compound, space group, case, theory, remark, step dipole per period along the edge (positive values lower the work function) [D]
platinum, "Fm-3m, No. 225", "close-packed B-type step (triangular microfacet) on the (111) surface, obtained from the unreconstructed stepped (221) surface with single-layer steps and 8.0 Å terraces", RPBE on rescaled PBEsol geometries, such dipoles came out smaller than the few measured ones, 0.162